r2SCAN predicts that Y$_2$PtGeSi [C2/m] has an electric field gradient V$_{zz}$ at Pt of 23.1 ×10²¹ V/m² and a Pt quadrupolar asymmetry parameter η$_Q$ of 0.61.
r2SCAN predicts that Sc3PtGe3 [C2/m] has an electric field gradient V$_{zz}$ at Pt of 18.9 ×10²¹ V/m² and a Pt quadrupolar asymmetry parameter η$_Q$ of 0.22.
r²SCAN+rVV10 gives RbCuHgSe$_2$ [P2/c] an electric field gradient V$_{zz}$ at Hg of -20.2 ×10²¹ V/m², a Hg quadrupolar asymmetry parameter η$_Q$ of 0.52, a magnitude of e²qQ/h at the Hg site of 189 MHz and a highest NQR transition frequency for Hg of 98.7 MHz.
r2SCAN predicts that BaAu$_4$Ge$_2$ [C2/m] has an electric field gradient V$_{zz}$ at Ba of -3.72 ×10²¹ V/m², an electric field gradient V$_{zz}$ at Au of -22.6 ×10²¹ V/m² and an Au quadrupolar asymmetry parameter η$_Q$ of 0.44.
r2SCAN predicts that LiHgPS$_4$ [I$\bar{4}$] has an electric field gradient V$_{zz}$ at Hg of 7.19 ×10²¹ V/m² and a Hg quadrupolar asymmetry parameter η$_Q$ of 0.00.
r2SCAN gives La$_3$Pt$_2$Ga$_3$ [Cmcm] an electric field gradient V$_{zz}$ at Pt of 40.2 ×10²¹ V/m² and a Pt quadrupolar asymmetry parameter η$_Q$ of 0.08.
r2SCAN gives IrGaGe2 [Cmcm] an electric field gradient V$_{zz}$ at Ir of 4.51 ×10²¹ V/m², an Ir quadrupolar asymmetry parameter η$_Q$ of 0.23, a magnitude of e²qQ/h at the Ir site of 89.0 MHz and a highest NQR transition frequency for Ir of 44.9 MHz.
r²SCAN+rVV10 predicts that Ac$_2$HgO$_2$ [I4/mmm] has an electric field gradient V$_{zz}$ at Hg of 47.0 ×10²¹ V/m², a Hg quadrupolar asymmetry parameter η$_Q$ of 0.00, a magnitude of e²qQ/h at the Hg site of 440 MHz and a highest NQR transition frequency for Hg of 220 MHz.
r2SCAN predicts that Co$_4$Au$_2$Si$_7$ [C2/m] has an electric field gradient V$_{zz}$ at Au of -31.7 ×10²¹ V/m², an Au quadrupolar asymmetry parameter η$_Q$ of 0.90, a magnitude of e²qQ/h at the Au site of 419 MHz and a highest NQR transition frequency for Au of 236 MHz.
r2SCAN gives Sr2Ir2ZnGa [Ibam] an electric field gradient V$_{zz}$ at Ir of 1.76 ×10²¹ V/m² and an Ir quadrupolar asymmetry parameter η$_Q$ of 0.96.
r²SCAN+rVV10 predicts that SrAu$_2$Br$_8$ [I422] has an electric field gradient V$_{zz}$ at Au of -0.95 ×10²¹ V/m² and an Au quadrupolar asymmetry parameter η$_Q$ of 0.07.
r2SCAN gives Hf$_2$ZrAu$_6$ [C2/m] an electric field gradient V$_{zz}$ at Hf of 9.71 ×10²¹ V/m², a magnitude of e²qQ/h at the Hf site of 792 MHz and a highest NQR transition frequency for Hf of 169 MHz.
r2SCAN gives RbHg$_2$F$_8$ [P$\bar{1}$] an electric field gradient V$_{zz}$ at Hg of 14.7 ×10²¹ V/m² and a Hg quadrupolar asymmetry parameter η$_Q$ of 0.17.
r2SCAN predicts that La$_5$Mg$_4$Al$_4$ [I4/m] has an electric field gradient V$_{zz}$ at Mg of 0.92 ×10²¹ V/m², a Mg quadrupolar asymmetry parameter η$_Q$ of 0.20, a magnitude of e²qQ/h at the Mg site of 4.44 MHz, a highest NQR transition frequency for Mg of 1.32 MHz, an electric field gradient V$_{zz}$ at Al of 1.27 ×10²¹ V/m² and an Al quadrupolar asymmetry parameter η$_Q$ of 0.59.
r2SCAN gives Au$_2$InSn [Pmmn] an electric field gradient V$_{zz}$ at Au of -14.8 ×10²¹ V/m², an Au quadrupolar asymmetry parameter η$_Q$ of 0.11, a magnitude of e²qQ/h at the Au site of 195 MHz and a highest NQR transition frequency for Au of 97.9 MHz.
r2SCAN gives CaPtZn [Pnma] an electric field gradient V$_{zz}$ at Pt of 14.6 ×10²¹ V/m² and a Pt quadrupolar asymmetry parameter η$_Q$ of 0.49.
r2SCAN predicts that YAu4Al3 [P4/mmm] has an electric field gradient V$_{zz}$ at Au of -8.64 ×10²¹ V/m², an Au quadrupolar asymmetry parameter η$_Q$ of 0.32, a magnitude of e²qQ/h at the Au site of 114 MHz and a highest NQR transition frequency for Au of 58.1 MHz.
r2SCAN predicts that MgIr$_2$Cu [C2/m] has an electric field gradient V$_{zz}$ at Ir of 5.87 ×10²¹ V/m² and an Ir quadrupolar asymmetry parameter η$_Q$ of 0.88.
r2SCAN gives BaCaPtGa [Amm2] an electric field gradient V$_{zz}$ at Pt of 26.5 ×10²¹ V/m² and a Pt quadrupolar asymmetry parameter η$_Q$ of 0.64.
r2SCAN predicts that Y$_4$AuGa$_3$ [Pmm2] has an electric field gradient V$_{zz}$ at Au of -19.6 ×10²¹ V/m², an Au quadrupolar asymmetry parameter η$_Q$ of 0.83, a magnitude of e²qQ/h at the Au site of 259 MHz and a highest NQR transition frequency for Au of 144 MHz.
r²SCAN+rVV10 gives IrSbBr$_6$ [C2] an electric field gradient V$_{zz}$ at Ir of 1.76 ×10²¹ V/m², an Ir quadrupolar asymmetry parameter η$_Q$ of 0.75, a magnitude of e²qQ/h at the Ir site of 34.7 MHz and a highest NQR transition frequency for Ir of 18.9 MHz.
r2SCAN predicts that Hf$_3$PdPt$_2$Zn$_2$Al [Amm2] has an electric field gradient V$_{zz}$ at Pt of 38.9 ×10²¹ V/m² and a Pt quadrupolar asymmetry parameter η$_Q$ of 0.06.
r2SCAN gives Ca2Cu4AuGe3 [P-4m2] an electric field gradient V$_{zz}$ at Au of 15.2 ×10²¹ V/m² and an Au quadrupolar asymmetry parameter η$_Q$ of 0.00.
r2SCAN gives CoNi12Sb3 [P4/mmm] an electric field gradient V$_{zz}$ at Co of -1.54 ×10²¹ V/m², a magnitude of e²qQ/h at the Co site of 15.7 MHz and a highest NQR transition frequency for Co of 3.35 MHz.